First-principles data

[r2SCAN ΔSCF on r2SCAN+rVV10 geometries] OH-terminated amorphous SiO2 (4.1 OH nm⁻²), Cl atom (in ClH2OSi; bonded to Si; accepting an H bond from O) of the adsorbed product of the step O-SiHCl2* + H2O → O-SiHCl(OH)* + HCl (earlier: SiHCl3 binds at O-H and loses Cl as HCl), adsorbed at a surface density of 0.69 × 10¹⁴ per cm² (remark: not checked against measurements; one small patch, and a learned potential made the glass; the surface is metastable, as it has a lower form; the product may have lower forms): E_B(Cl 2p3/2) − E_B(Cl 2p3/2, Cl bonded to Si in SiHCl3 gas) = -0.63 eV, initial-state contribution to the Cl 2p3/2 core-level shift relative to Cl bonded to Si in gas-phase SiHCl3 = -0.05 eV, final-state component ΔE_final of the Cl 2p3/2 shift from Cl bonded to Si in SiHCl3 gas = -0.58 eV